Simulation summary

Compound  System  Functional  Remark  Result
pristine Pd(111)  ordered monolayer of the amine C8H19N (R-NH2 → RNH2*, R = octyl)  r2SCAN+rVV10 on rev-vdW-DF2 geometries  not checked against measurements; r2SCAN+rVV10's magnetism here may be an artefact; a small difference, which magnifies errors  differential reaction energy per molecule from 3.81 to 4.36 molecules/nm² (negative = favorable) -0.8 eV; differential reaction energy per molecule from 4.36 to 5.09 molecules/nm² (negative = favorable) -0.9 eV
bare m-ZrO₂(001) surface  ordered monolayer of the sulfonic acid C4H10O3S (R-SO3H → RSO3* + H*, R = butyl, H* on a surface anion)  rev-vdW-DF2  not checked against measurements; the surface may rebuild to a lower form; a small difference, which magnifies errors; at one density or more, includes a rearrangement of the surface  differential reaction energy per molecule from 2.48 to 3.73 molecules/nm² (negative = favorable) -2.8 eV
bare Pt(111)  ordered monolayer of the carboxylic acid C11H5F17O2 (R-COOH → RCOO* + ½ H2, R = 1H,1H,2H,2H-perfluorodecyl)  optB88-vdW on rev-vdW-DF2 geometries  not checked against measurements; a small difference, which magnifies errors  differential reaction energy per molecule from 2.50 to 3.00 molecules/nm² (negative = favorable) -2.1 eV; differential reaction energy per molecule from 3.00 to 3.75 molecules/nm² (negative = favorable) -1.3 eV
unmodified Cu₂O (111) surface  ordered monolayer of the amine C10H6F17N (R-NH2 → RNH2*, R = 1H,1H,2H,2H-perfluorodecyl)  r2SCAN+rVV10 on rev-vdW-DF2 geometries  not checked against measurements; a non-stoichiometric surface may be more stable; a small difference, which magnifies errors; at one density or more, includes a rearrangement of the surface; at one density or more, the reference surface relaxed to a lower form  differential reaction energy per molecule from 1.61 to 2.15 molecules/nm² (negative = favorable) -1.9 eV
unmodified AlN (10-10) surface  ordered monolayer of the phosphonic acid C10H6F17O3P (R-PO(OH)2 → RPO3H* + H*, R = 1H,1H,2H,2H-perfluorodecyl, H* on a surface anion)  optB88-vdW on rev-vdW-DF2 geometries  not checked against measurements; a small difference, which magnifies errors; at one density or more, protons moved, so the layer isn't quite the equation's product  differential reaction energy per molecule from 2.16 to 2.59 molecules/nm² (negative = favorable) -6.8 eV; differential reaction energy per molecule from 2.59 to 3.24 molecules/nm² (negative = favorable) -9.2 eV
pristine Ag(111)  ordered monolayer of the thiol C7H8S (R-SH → RS* + ½ H2, R = benzyl)  rev-vdW-DF2  not checked against measurements; without the metal adatoms that real thiolates bind; a small difference, which magnifies errors  differential reaction energy per molecule from 3.47 to 3.97 molecules/nm² (negative = favorable) -1.6 eV; differential reaction energy per molecule from 3.97 to 4.63 molecules/nm² (negative = favorable) -1.6 eV
pristine Au(111)  ordered monolayer of the phosphonic acid C6H6F9O3P (R-PO(OH)2 → RPO3H* + ½ H2, R = 1H,1H,2H,2H-perfluorohexyl)  rev-vdW-DF2  not checked against measurements; without the herringbone reconstruction; a small difference, which magnifies errors  differential reaction energy per molecule from 2.29 to 2.75 molecules/nm² (negative = favorable) -0.7 eV; differential reaction energy per molecule from 2.75 to 3.43 molecules/nm² (negative = favorable) -0.8 eV
bare Rh(111)  ordered monolayer of the thiol C12H10S (R-SH → RS* + ½ H2, R = biphenyl-4-yl)  r2SCAN+rVV10 on rev-vdW-DF2 geometries  not checked against measurements; a small difference, which magnifies errors  differential reaction energy per molecule from 3.22 to 4.02 molecules/nm² (negative = favorable) -2.5 eV; differential reaction energy per molecule from 4.02 to 4.60 molecules/nm² (negative = favorable) -1.3 eV